Computed values

Ti3Nb2V2N7 [R3m], +2.25% biaxial strain in the (0001) plane, other dimensions held
functional: PBEsol
remark: doubtful
energy relative to the unstrained cell: 19.82 meV/atom

CH<sub>2</sub>ClI [Pna2<sub>1</sub>], -1% biaxial strain in the (001) plane
functional: PET-OMat-S+D3(BJ) (machine-learned potential)
energy relative to the unstrained cell: 0.138 meV/atom
mean in-plane stress, positive in tension: -0.112 GPa

RhAuGeS<sub>4</sub> [Imma], -0.75% biaxial strain in the (100) plane
functional: r2SCAN
energy relative to the unstrained cell: 1.245 meV/atom
mean in-plane stress, positive in tension: -1.362 GPa

ordered Ba<sub>3</sub>Si<sub>0.5</sub>Ge<sub>0.5</sub>O [I-42m], +3% uniaxial strain along [110]
functional: PET-OMat-S (machine-learned potential)
energy relative to the unstrained cell: 4.203 meV/atom
uniaxial stress, positive in tension: 1.366 GPa

TlZr<sub>5</sub> [Cmmm], +2.4% biaxial strain in the (010) plane, other dimensions held
functional: PET-OMAD-S (machine-learned potential)
energy relative to the unstrained cell: 14.44 meV/atom
mean in-plane stress, positive in tension: 4.219 GPa

tetragonal TiCaO<sub>3</sub>, -1.5% biaxial strain in the (001) plane
functional: PET-OMat-S (machine-learned potential)
energy relative to the unstrained cell: 4.919 meV/atom
mean in-plane stress, positive in tension: -4.680 GPa

antifluorite Mg<sub>2</sub>Si, +2.4% uniaxial strain along [111], other dimensions held
functional: PBEsol
energy relative to the unstrained cell: 3.935 meV/atom
uniaxial stress, positive in tension: 2.625 GPa

ordered Ga<sub>0.75</sub>Al<sub>0.25</sub>P<sub>0.25</sub>As<sub>0.75</sub> [Pmm2], -1.5% uniaxial strain along [100]
functional: PBEsol
energy relative to the unstrained cell: 1.925 meV/atom
uniaxial stress, positive in tension: -1.821 GPa

TiNiO<sub>3</sub> [R32], -1.5% biaxial strain in the (0001) plane
functional: SevenNet-l3i5 (machine-learned potential)
remark: not the ground state
energy relative to the unstrained cell: 4.292 meV/atom
mean in-plane stress, positive in tension: -4.472 GPa

CoZr<sub>2</sub>Ge [P2<sub>1</sub>/m], +1% biaxial strain in the (010) plane, other dimensions held
functional: PET-OMat-S (machine-learned potential)
energy relative to the unstrained cell: 3.060 meV/atom
mean in-plane stress, positive in tension: 2.631 GPa

NbLi<sub>7</sub>O<sub>6</sub> [R3], +1% biaxial strain in the (11-20) plane
functional: LDA
energy relative to the unstrained cell: 1.142 meV/atom
mean in-plane stress, positive in tension: 1.957 GPa

Au<sub>2</sub>Ag<sub>5</sub> [I4/mmm], +2% biaxial strain in the (100) plane, other dimensions held
functional: r2SCAN
energy relative to the unstrained cell: 10.58 meV/atom
mean in-plane stress, positive in tension: 4.621 GPa

Ni<sub>8</sub>As<sub>2</sub>P [C2/m], -1.6% biaxial strain in the (001) plane
functional: MACE-MPA-0 (machine-learned potential)
energy relative to the unstrained cell: 4.350 meV/atom
mean in-plane stress, positive in tension: -3.810 GPa

Na<sub>4</sub>Cd<sub>4</sub>P<sub>2</sub>BiSb [Pm], +3.38% shear strain between [100] and [010]
functional: PBEsol
energy relative to the unstrained cell: 1.642 meV/atom
shear stress: 0.636 GPa

CV<sub>2</sub> [P-3m1], +2.4% uniaxial strain along [0001], other dimensions held
functional: GFN1-xTB (tight binding)
energy relative to the unstrained cell: 6.701 meV/atom
uniaxial stress, positive in tension: 4.750 GPa

ordered W<sub>0.5</sub>Mo<sub>0.5</sub> [Cmm2], +3% biaxial strain in the (001) plane, other dimensions held
functional: PET-OMat-S (machine-learned potential)
energy relative to the unstrained cell: 51.54 meV/atom
mean in-plane stress, positive in tension: 16.04 GPa